Simulation summary

Calculations on the (10-11) surface of Fe2W Laves phase with r2SCAN yield a work function of 4.33 eV.
With vdW-DF-cx, we obtain for the (0001) surface of PtTe (#166) a work function of 4.70 eV.
Calculations on the (114) surface of Ga3VTi4 (#139) with r2SCAN yield a work function of 4.53 eV.
With r2SCAN, we obtain for the (114) surface of Pt7Ti (#139) a work function of 5.42 eV.